Calculated properties

crystal, symmetry, system, functional, migration barrier for interstitial Cu [eV]
benitoite (TiBaSi3O9), -, -, "r2SCAN (on a learned potential's structures, which DFT didn't relax again where its forces were small, with any size correction from that potential's own relaxations)", 1.24
hexagonal BaGeSi3O9, P-6c2, "ion: Cu, by: interstitial, directions: 1", "PBEsol (on a learned potential's structures, which DFT didn't relax again where its forces were small, with any size correction from that potential's own relaxations)", 1.36
cubic Lu2Ge2O7, -, "ion: Cu, by: interstitial, directions: 1", "r2SCAN (on a learned potential's structures, which DFT didn't relax again where its forces were small, with any size correction from that potential's own relaxations)", 1.90
Ba2ThO4, Pbam, "ion: Cu, by: interstitial, directions: 1", "r2SCAN (on a learned potential's structures, which DFT didn't relax again where its forces were small, with any size correction from that potential's own relaxations)", 1.32
PrAlO3, R-3c, -, "r2SCAN (on a learned potential's structures, which DFT didn't relax again where its forces were small, with any size correction from that potential's own relaxations)", 1.20
hexagonal Bi2Si3O9, P63/m, -, "r2SCAN (on a learned potential's structures, which DFT didn't relax again where its forces were small, with any size correction from that potential's own relaxations)", 0.65
rhombohedral W3Lu2Ba6O18, R-3m, -, "r2SCAN (on a learned potential's structures, which DFT didn't relax again where its forces were small, with any size correction from that potential's own relaxations)", 1.38
cubic AcOF, F-43m, "ion: Cu, by: interstitial, directions: 1", "r2SCAN (on a learned potential's structures, which DFT didn't relax again where its forces were small, with any size correction from that potential's own relaxations)", 2.42
cubic Pt2Lu2O7, Fd-3m, "ion: Cu, by: interstitial, directions: 1", "r2SCAN (on a learned potential's structures, which DFT didn't relax again where its forces were small, with any size correction from that potential's own relaxations)", 2.16
weberite Ca2Sb2O7, -, "ion: Cu, by: interstitial, directions: 1", "r2SCAN (on a learned potential's structures, which DFT didn't relax again where its forces were small, with any size correction from that potential's own relaxations)", 0.82
tetragonal MgSb2O4, P42/mbc, -, "r2SCAN (on a learned potential's structures, which DFT didn't relax again where its forces were small, with any size correction from that potential's own relaxations)", 0.27
TmPaO4, P4/mmm, "ion: Cu, by: interstitial, directions: 1", "r2SCAN (on a learned potential's structures, which DFT didn't relax again where its forces were small, with any size correction from that potential's own relaxations)", 1.95
PbSb2O6-type SrSb2O6, P-31m, "ion: Cu, by: interstitial, directions: 1", "r2SCAN (on a learned potential's structures, which DFT didn't relax again where its forces were small, with any size correction from that potential's own relaxations)", 0.38
calcite-type AlBO3, R-3c, "ion: Cu, by: interstitial, directions: 1", "r2SCAN (on a learned potential's structures, which DFT didn't relax again where its forces were small, with any size correction from that potential's own relaxations)", 0.43